First-principles data

1. Pb$_2$HgS$_2$Cl$_2$ (C2/m, no. 12), biaxial ε$_∥$ = +2%, (001) plane: GGA-PBEsol (remark: doubtful: it relaxed to a cell whose proportions differ from the given one's by over 8%) electron effective mass 0.48 electron masses
2. C$_{18}$H$_{18}$Cl$_2$N$_2$O$_2$ (P$\bar{1}$, no. 2), biaxial ε$_∥$ = -3%, (010) plane: r²SCAN+D3(BJ) longest distance from Cl to its first shell of neighbours 1.741 Å, strain normal to the (010) plane 2.731 %
3. Cu2ZnTiS2Se2 (#40): PBEsol+DMFT largest lasting moment of a d shell in the paramagnet 0.374 μB, largest instantaneous moment of a d shell 1.526 μB, mass enhancement of the quasiparticles 1.317
4. Zr6RuRh (I4/mmm): PBEsol+DMFT largest lasting moment of a d shell in the paramagnet 0.102 μB, largest instantaneous moment of a d shell 1.486 μB, mass enhancement of the quasiparticles 1.040
5. AgFeBr$_2$I$_2$ (C2, no. 5): r²SCAN magnetic moment 0.00 μB per atom
6. NbS (P$\bar{6}$m2, no. 187): LDA (VWN) density of states within about 0.2 eV of the Fermi level 0.632 states/eV per atom, mean Fermi velocity 5.563 10⁵ m/s
7. Sr2RuAlO6 (Fm-3m), +2% biaxial strain in the (001) plane: BEEF-vdW (remark: not the ground state) magnetic moment 0.30 μB per atom
8. EuMg$_5$Ga$_2$ (Immm, no. 71): SevenNet-0 (machine-learned potential) shear modulus (Hill average) 14.03 GPa, Young's modulus (Hill average) 37.14 GPa, Poisson's ratio (Hill average) 0.324, longitudinal speed of sound in a polycrystal 3.856 km/s, transverse speed of sound in a polycrystal 1.967 km/s, elastic Debye temperature 228.6 K
9. tetragonal SrHfO$_3$ (I4/mcm, no. 140): GGA-PBEsol volume 13.4 Å³ per atom
10. Ta$_6$PdPt (Pm$\bar{3}$, no. 200), +1.6% strain applied along the [111] axis: DFT-LDA density of states within about 0.2 eV of the Fermi level 1.073 states/eV per atom
11. SbTl3 (Pm-3m): GGA-PBEsol density of states within about 0.4 eV of the Fermi level 0.469 states/eV per atom, highest zone-centre vibration of the computed cell 78.35 cm⁻¹
12. Ta2V3Rh (R-3m): r²SCAN density 11.41 g/cm³, mean distance to the nearest neighbour 2.640 Å, lattice constant a 4.977 Å, lattice constant c 12.56 Å, mean distance from the Ta site to its 16 nearest neighbours 2.981 Å